Calculated properties

Formula	Case	Functional	Remark	Formation energy at the electrode's Fermi level (against hcp Ti and hcp Hf) [eV]
Ti-for-Hf substitution in the TiN(001)/a-HfO2/TiN(001) stack	2.1 Å from the electrode's outer plane at interface 1, at a site bonded to 1 N + 5 O, 8.6×10¹³ per cm²	LAK	one site in one model; not checked against measurements	0.57